DFT results

With r2SCAN meta-GGA, we obtain for a Zn atom (bonded to 4 O; 2.83 Å from the defect) at interstitial H (charge +1; as a hydroxyl; nearest metals In at 2.5 Å, Zn at 2.6 Å, Zn at 2.8 Å, Ga at 2.9 Å and Zn at 3.2 Å) in InGaZnO<sub>4</sub> in a low-density amorphous state at 5.53 g/cm³ (remark: such values missed their lab check; a learned potential made the glass) a nuclear quadrupole coupling constant C_Q of ⁶⁷Zn of -19.7 MHz and a quadrupolar asymmetry of 0.25.